[LAK on r2SCAN geometries] amorphous GaZnO_x (Ga/Zn = 1/5), Zn atom (bonded to 3 O; 3.61 Å from the defect) at interstitial H (charge -1; as H on metal; nearest metals Zn at 1.6 Å, Zn at 1.7 Å, Zn at 3.2 Å, Zn at 3.2 Å and Zn at 3.2 Å) (remark: such values missed their lab check; a learned potential made the glass; usually not the lowest form at this charge): nuclear quadrupole coupling constant C_Q of ⁶⁷Zn = 56.7 MHz